atomic H adsorbed on Al/Ni-terminated NiAl(110) precovered with 3.0 Me-amd per nm², 1.64 nm² cell, Me-amd: N,N'-dimethylacetamidinate
functional: rev-vdW-DF2
net QTAIM charge on the adsorbate: -0.40 e
ΔΦ<sub>ads</sub>: -0.01 eV
harmonic ν<sub>max</sub> of the adsorbate: 1212 1/cm

GaMe3 adsorbed on zinc-blende ZnS(110), with one H2S for each top Zn, a third of them split into SH and H, coverage 0.82 per nm², intact
functional: r2SCAN+rVV10
net atoms-in-molecules (Bader) charge on the adsorbate: -0.09 e
ΔE<sub>vac</sub> on adsorption: 0.30 eV